Compound  Symmetry  System  Method  Remark  Electron affinity [eV]  observed
SnGeSb4Te6Se2  -  freestanding sheet  PBE  -  4.3  -
Na2S  -  (111)-oriented slab, approx. thickness 11 Å, Ag instead of the outermost Na  PBEsol  -  4.7  -
Sn2S3Se  No. 6  freestanding sheet, 2-layer stack  r²SCAN+rVV10  doubtful  5.2  -
ScSbSeSTe  -  sheet  LDA  doubtful  5.1  -
alpha-PbO2-type SnO2  -  (100) surface, 4.8 Å slab  PBEsol  -  6.6  SnO2 (P42/mnm): electron affinity 4.8 eV
wurtzite BeTe  -  (11-20) surface, 16.0 Å slab  PBEsol  -  3.1  -
Sc2Ge2S5  No. 164  freestanding sheet, 2-layer stack  PBE  -  5.0  -
NiNbO4  No. 13  (001) surface, 5.0 Å slab  r²SCAN+rVV10  -  6.5  -
Ta2O5  Pmmn  (010) surface, 6.5 Å film  PBEsol  -  3.8  Ta2O5 (phase not stated): electron affinity 3.3 eV
Sr3P4  Fdd2  (010) surface, 8.6 Å film  PBEsol  -  2.2  -
MoSeTe  No. 164  freestanding sheet, 3-layer stack  LDA  doubtful  4.0  -
SnZnSSe  No. 160  freestanding sheet, layer count 1  LDA  doubtful  4.0  -